First-principles data

DFT-r2SCAN run on tungsten digermanide in Pnma, no. 62, dilute P dopant finished: P solution enthalpy = -0.42 eV, solution enthalpy ΔH_sol of P at the solid solubility limit = 0.43 eV, ΔV_rel(P) = -3.1 Å³, solution enthalpy difference (at saturation minus from the element) = 0.85 eV
DFT-r2SCAN run on Fe₂Co₃Ga in P-3m1, no. 164 finished: net magnetic moment μ = 1.7 μB per atom
DFT-HSE06 run on Ca₅Ti₂N₆ in C2/m, no. 12 finished: theoretical band gap Eg = 3.0 eV
DFT-r2SCAN run on Bi₆SeO₁₂ in R-3, no. 148 finished: mass density = 8.81 g/cm³, decomposition energy (negative if stable) = 103 meV/atom, E_coh = 3.77 eV per atom
DFT-HSE06 run on Ti2GeO6 in I41/amd finished: net magnetic moment μ = 0.0 μB per atom
r2SCAN+rVV10 run on lead(IV) sulfide(0001) in P-3m1, no. 164 finished: specific surface energy = 0.2 J m⁻²
r2SCAN+rVV10 run on ordered Cd₀.₇₅Zn₀.₂₅Te in P3m1, no. 156 finished: mass density = 5.75 g/cm³, decomposition energy (negative if stable) = 20 meV/atom, E_coh = 2.46 eV per atom
the study of doping limits (r2SCAN+rVV10, against HSE06's band edges) run on Sr₂PbSnTe₄ in R-3m, no. 166 finished: p-type dopability limit above the valence band edge = -0.07 eV, depth of the n-type pinning level below the bottom of the conduction band = 0.84 eV
rev-vdW-DF2 run on ScTe₂(0001) in P-3m1, no. 164 finished: work function Φ = 5.8 eV
r2SCAN+U run on dibarium ferrite in Cccm, no. 66 finished: energy advantage of parallel spin alignment over the best alternative arrangement = -269 meV per magnetic atom
RPBE run on Y₁₃HfGe₇Se₇(3-1-24) in R3, no. 146 finished: H adsorption energy (RPBE) = 0.01 eV
DFT-PBEsol run on KNi₄P₃ in P4/mmm, no. 123 finished: mass density = 4.94 g/cm³, decomposition energy (negative if stable) = 37 meV/atom, electronic density of states at the Fermi level N(EF) = 0.64 per eV per atom
DFT-r2SCAN run on ScSb5O14 in P-1, (100) surface, on: cation finished: energy change upon NH₃ adsorption on a metal or metalloid ion = -1.59 eV
r2SCAN+rVV10 run on CuInZrSe₂S(010) in Cmcm, no. 63, same orientation, cut at a different position finished: specific surface energy = 0.3 J m⁻²
DFT-HSE06 run on ZnGaAl₂SiN₅ in P2₁, no. 4 finished: theoretical smallest direct band-gap energy Eg,dir = 4.81 eV, theoretical Eg (with SOC) = 4.81 eV, decomposition energy (negative if stable) = 10 meV/atom
DFT-r2SCAN run on Na₂NbSbO₆ in P2₁/c, no. 14 finished: V/N = 12 Å³/atom